DFT results

When orthorhombic Ti3Mn2Si3 (Cmcm) is calculated with r2SCAN, the normalized volume derivative of the magnetic moment, (V/M)(dM/dV) is 2.44 and the bulk modulus of elasticity is 124 GPa.
When CoRh2Zn (P4/mmm) is calculated with r2SCAN (remark: metallic, and in good metals electrons carry most of the heat), the B/G ratio is 2.42, the speed of longitudinal sound waves is 5.56 km s⁻¹, the transverse sound velocity is 2.87 km s⁻¹, the average speed of sound is 3.21 km s⁻¹, the Debye temperature is 405 K and the minimum lattice thermal conductivity κ_min is 1.1 W m-1 K-1.